According to r²SCAN with HSE06 band edges, Ni on Sn's site in Cu2ZnSnS4 (space group I-42m) (in the growth that favours it most) has an E_form (EF at midgap) of 1.10 eV.

According to r²SCAN+rVV10, AgRe2O8 (space group P-1) has an exfoliation energy per unit area of 19.0 meV Å⁻², an exfoliation energy per atom of 43 meV per atom and an IE (monolayer) of 8.49 eV.

At the DFT-HSE06 level, the (10-14) surface of Na2Ta4O11 (space group R-3c) (ending in 2 O over Ta2O, from the bulk band edges) shows an E_vac − E_CBM of 3.53 eV.

At the DD-RSH-CAM level, the point defect V_Zn in double perovskite lanthanum zinc titanate shows a (2+/2−) thermodynamic transition level above the valence band edge of 1.50 eV and a (2+/2−) thermodynamic transition level below the conduction band edge of 4.40 eV.

At the DFT-r2SCAN level, the (101̄0) facet of NiAs-type titanium(II) selenide (outermost layer Se, subsurface 2 Ti) shows a surface energy per unit area of 0.86 J/m².

According to DFT-r2SCAN, the (101) facet of cesium strontium niobium oxide CsSr₂Nb₃O₁₀ (space group P4/mmm, no. 123) (outermost layer half a plane of O, subsurface O and Sr) has an O surface-atom displacement along the outward normal, referenced to the slab center of -0.09 Å.

At the r²SCAN with HSE06 band edges level, the point defect Te_Sb in arsenopyrite-type rhodium diantimonide (4e site at (0.35, 0.64, 0.13), most favorable growth conditions for the defect) shows a formation energy at the VBM for charge state +1 of 0.07 eV and a formation energy at the VBM for charge state 0 of 0.18 eV.

According to r²SCAN with HSE06 band edges, the point defect V_Ba in Ba1 N10 Si7 (space group Pc, no. 7) (remark: further charges may be stable) has a (−/2−) thermodynamic transition level above the valence band edge of 1.60 eV and a (−/2−) thermodynamic transition level below the conduction band edge of 3.68 eV.

According to r²SCAN with HSE06 band edges, the point defect Ge_Bi in Bi2 Ge1 O5 (space group Cmc2₁, no. 36) has an emission FWHM at 300 K for hole capture in charge state -1 of 0.66 eV.

At the r²SCAN with HSE06 band edges level, C on N's site in Li4Ca2MgSi2N6 (space group C2/m) (site 4i at 0.38 0 0.69) shows a zero-phonon line for electron capture in charge state 0 of 2.97 eV, a Franck–Condon relaxation energy on electron trapping by the 0 charge state of 0.75 eV, a mean phonon energy ħω for electron capture at q = 0 of 79 meV, a lower-bound Huang-Rhys factor for capture of an electron by the defect with charge 0 of 9.5, a classical barrier for nonradiative electron capture in the 0 charge state of 1.63 eV and an emission maximum assuming radiative electron capture by a center of charge 0 of 2.22 eV.

According to DFT-r2SCAN, the (001) surface of La2Y3Ni2 (space group C2/m) (ending in half a plane of Y over La) has a surface energy per unit area of 0.96 J/m².

According to DFT-r2SCAN, Ga_Si-N_O in α-quartz silicon(IV) oxide (space group P3₂21, no. 154) has an E_bind for (Ga_Si–N_O)⁺ from Ga_Si⁰ + N_O⁺ (energy released on pairing) of 1.72 eV, an E_bind for (Ga_Si–N_O)⁰ from Ga_Si⁰ + N_O⁰ (energy released on pairing) of 1.41 eV, an E_bind for (Ga_Si–N_O)⁻ from Ga_Si⁻ + N_O⁰ (energy released on pairing) of 0.12 eV and an E_bind for (Ga_Si–N_O)²⁻ from Ga_Si⁻ + N_O⁻ (energy released on pairing) of -1.53 eV.

At the DFT-HSE06 level, the point defect V_Si in zinc-blende SiGe (atomically ordered alloy) shows a net spin moment at charge +1 of 1 μ_B, a net spin moment at charge -1 of 3 μ_B and a net spin moment at charge -3 of 1 μ_B.

According to DFT-r2SCAN, a substitutionally disordered alloy of Co₁.₅Cu₀.₅MnSn (space group Fm3̄m, no. 225) has a mean magnitude of ms(Co) inside atomic spheres of 1.34 μ_B and a mean magnitude of ms(Mn) inside atomic spheres of 3.60 μ_B.

At the DFT-r2SCAN level, the (110) facet of 6H-perovskite Ba₃LaIr₂O₉ (outermost layer Ba₂O (out of Ba₂Ir₂O), subsurface O, half a plane of O, 2 Ir (out of Ba₂Ir₂O) and 2 O) shows a direction-averaged surface stress (tensile positive) of 0.7 N/m.

At the r²SCAN with HSE06 band edges level, the point defect Hᵢ in copper gallium aluminum selenide Cu₂GaAlSe₄ (space group I4̄2m, no. 121) (Δμ at the growth limit of lowest defect ΔHf) shows an E_form (EF at midgap) of 1.92 eV.

At the r²SCAN with HSE06 band edges level, the point defect N_S in silver magnesium tin sulfide Ag₂MgSnS₄ (space group P4̄2m, no. 111) shows a (0/−) thermodynamic transition level above the valence band edge of 0.90 eV and a (0/−) thermodynamic transition level below the conduction band edge of 0.70 eV.

According to r²SCAN+rVV10, MgAu2HF11 (space group P21/c) has a computed minimum vertical gap between the valence and conduction bands of 2.52 eV and a computed band gap including spin-orbit coupling of 2.36 eV.

According to r²SCAN with HSE06 band edges, Si on V's site in Ba2VN3 (space group Cmce) (remark: further charges may be stable) has an emission bandwidth at 300 K for electron capture by a center of charge 0 of 0.43 eV.

According to DFT-r2SCAN, diffusion of the Ni_Ti-V_Ti complex in titanium(IV) carbide (space group Fm3̄m, no. 225) (rock-salt) (remark: The search reached its limit of time before it had tried every likely hop, so a lower path is likelier than usual; The C atoms round a vacancy of Ti can bond to each other in many ways, of which a search meets only some) has a ΔEm for 3D migration of 5.88 eV and an energy of the highest saddle point for an impurity jump of 5.63 eV.

At the DFT-r2SCAN level, N_O-Si_La in A-lanthanum sesquioxide shows an E_bind for (N_O–Si_La)⁰ from N_O⁻ + Si_La⁺ (energy released on pairing) of 0.57 eV and an E_bind for (N_O–Si_La)²⁻ from N_O⁻ + Si_La⁻ (energy released on pairing) of 0.34 eV.

According to DFT-r2SCAN, the point defect V_Mn⁰ in Sc₃Mn₂Ga₉ intermetallic (space group Immm, no. 71) (manganese-rich environment) has a formation energy of 0.74 eV.

According to DFT-r2SCAN, the (001) surface of CsSi(P2O7)F (space group P21) (ending in O over Cs, from the bulk band edges) has an E_vac − E_CBM of 0.48 eV.

According to DFT-r2SCAN, the (0001) facet of aluminum zirconium nitride AlZr₃N₂ (space group P6₃/mmc, no. 194) (outermost layer Al, subsurface Zr and, on the other side, outermost layer Zr, subsurface N, Zr and N) has an average surface energy of 2.17 J/m² and a mean direction-averaged surface stress (tensile positive) of 2.7 N/m.